DFT results

hexagonal ruthenium (P6₃/mmc), Al-Cl complex (substitutional Al and off-center substitutional Cl on two Ru sites), 96-site supercell, 3.68 Å apart, on lattice sites 4.27 Å apart, sharing 3 host neighbours, Cl beside 3 Ru by r²SCAN => d_min(Cl-Ru) 2.27 angstrom, distance of the chlorine atom from its nominal lattice position 0.58 angstrom